DFT results

| compound | case | functional | remark | initial-state O 1s binding-energy shift (relative to its element's mean in the defect-free film) [eV] | initial-state O 1s binding-energy shift (relative to the same atom without the defect) [eV] |
|---|---|---|---|---|---|
| amorphous InGaZnO4 of low density (4.75 g/cm³) | O atom (bonded to 1 In and 2 Zn; 3.53 Å from the defect) at an O vacancy holding one H (charge -1; as H on metal; the missing O was bonded to 2 In and 1 Ga; nearest metals Ga at 1.9 Å, In at 2.0 Å, In at 3.1 Å, Zn at 3.1 Å and In at 3.8 Å) | r²SCAN | not checked against measurements; a learned potential made the glass; it may ionize in a larger cell; metals trap two of the electrons, and in HSE06 such forms are almost never as stable as charge +1; without the cell's charged background, about 0.2 eV higher per unit of positive charge; with the core hole its sign may differ | -1.02 | -0.43 |